First-principles data

Formula, System, Theory, Remark, "σ_peak (O K-edge absorption, 1st of 3 peaks) [Mb]", Oxygen K-edge photoabsorption cross section at peak 2 of 3 [Mb], O K-edge absorption cross section at the 3rd of 3 peaks [Mb]
amorphous InGaZnO4 of low density (4.75 g/cm³), "O atom (of a hydroxyl; neighbours In at 2.06 Å (which has 4 O), In at 2.30 Å (5 O); H at 0.968 Å; 0.97 Å from the defect) at interstitial H (charge +1; as a hydroxyl; nearest metals In at 2.6 Å, In at 2.6 Å, Zn at 3.7 Å, Zn at 3.7 Å and Zn at 3.8 Å), 1 eV broadening, energy scale calibrated to ZnO's measured peak", r²SCAN with a full core hole, not checked against measurements; a learned potential made the glass, 1.52, 0.75, 0.53